Computed values

Task: estimate the AM05 result for the Si_Zn⁰ defect (4-fold site) in Ba₃Zn₄Si₄ [Immm] (vs. pure elements, 33 atoms/cell) (remark: doubtful: it includes the strain energy of another functional's geometry).
Answer: formation enthalpy 0.19 eV

Task: estimate the OFR2 result for the v_Sb⁰ defect in Ni₂AuInSb [P3m1] (vs. pure elements, 45 atoms/cell) (remark: doubtful: it includes the strain energy of another functional's geometry).
Answer: formation enthalpy 2.25 eV

Task: estimate the DFT (LDA) result for a neutral O interstitial in Mo2STe3 [P3m1] (24-atom cell, from the pure elements) (remark: doubtful: it includes the strain energy of another functional's geometry).
Answer: formation enthalpy -0.10 eV

Task: estimate the r2SCAN+rVV10 result for the v_Se⁰ defect (site 4 of 5) in Cd₈Se₅Te₃ [P3m1] (vs. pure elements, 48 atoms/cell) (remark: doubtful: it includes the strain energy of another functional's geometry).
Answer: formation enthalpy 3.42 eV

Q: What does hybrid DFT (HSE06) give for a neutral Se-on-Sn antisite (next to 4 S and 2 Se) in VSn3S6Se2 [Cm] (24-atom cell, from the pure elements) (remark: doubtful: it includes the strain energy of another functional's geometry)?
A: The formation enthalpy is 2.18 eV.

Q: What does DFT (PBEsol) give for the Cd_Zn⁰ defect (site 3 of 3) in CdZn₃SnO₆ [R3m] (vs. pure elements, 33 atoms/cell)?
A: The formation enthalpy is 0.41 eV.

Q: What does DFT (LDA) give for the v_O⁰ defect (next to 1 In and 2 Sc) in Sc₂IrInO₈ [Cmmm] (vs. pure elements, 24 atoms/cell) (remark: doubtful: it includes the strain energy of another functional's geometry)?
A: The formation enthalpy is 1.59 eV.

Q: What does PET-OMat-S (machine-learned potential) give for the U_Au⁰ defect in UAuCu₄ [F-43m] (vs. pure elements, 24 atoms/cell) (remark: not the ground state)?
A: The formation enthalpy is 1.36 eV.

Task: estimate the DFT (r2SCAN) result for a neutral N-on-C antisite (site 1 of 2) in Hf6C3N2O [P-1] (36-atom cell, from the pure elements).
Answer: formation enthalpy -1.12 eV

Q: What does DFT (PBEsol) give for the Oᵢ⁰ defect in SrAg₉Zn₃ [C2/m] (vs. pure elements, 26 atoms/cell) (remark: doubtful: it relaxed to a cell whose proportions differ from the given one's by over 8%)?
A: The formation enthalpy is -1.73 eV.

Task: estimate the DFT (LDA) result for the Ge_Si⁰ defect (site 1 of 5) in Ge₂Si₉C [Cm] (vs. pure elements, 48 atoms/cell) (remark: doubtful: it includes the strain energy of another functional's geometry).
Answer: formation enthalpy 0.20 eV

Task: estimate the hybrid DFT (HSE06) result for a neutral Zr vacancy in ZrV4Mo [F-43m] (24-atom cell, from the pure elements) (remark: doubtful: it includes the strain energy of another functional's geometry).
Answer: formation enthalpy 5.63 eV

Task: estimate the vdW-DF result for the v_O⁰ defect (4-fold site) in Sr₃Sc₂Cu₂O₅Se₂ [I4/mmm] (vs. pure elements, 28 atoms/cell) (remark: doubtful: it includes the strain energy of another functional's geometry).
Answer: formation enthalpy 6.87 eV

Q: What does DFT (r2SCAN) give for the Sb_Al⁰ defect (next to 1 P and 3 Sb) in Al₅P₂Sb₃ [Imm2] (vs. pure elements, 30 atoms/cell)?
A: The formation enthalpy is 2.35 eV.

Q: What does r2SCAN+SOC give for the v_Ti⁰ defect (15-fold site) in Ti₇Nb₃Ga₃Sb₃ [P-62m] (vs. pure elements, 32 atoms/cell) (remark: doubtful: it includes the strain energy of another functional's geometry)?
A: The formation enthalpy is 1.63 eV.

Q: What does OFR2 give for the v_Sn⁰ defect in In₅Sn [R32] (Sn-rich environment, 24 atoms per supercell) (remark: doubtful: it includes the strain energy of another functional's geometry)?
A: The formation enthalpy is 0.11 eV.